Calculated properties

Q: What does TASK give for V_O near the m-HfO$_{2}$(001)/a-SiO$_{2}$ interface (0.6 Å from interface 2 in a-SiO$_{2}$, coordinated by 1 Hf and 1 Si) (remark: one site in one model; a metastable level in HSE06; not converged with the cell's size; the same calculation in HSE06 missed its lab check)?
A: The transition level above valence band of monoclinic HfO2 (+2/+1) is 3.73 eV.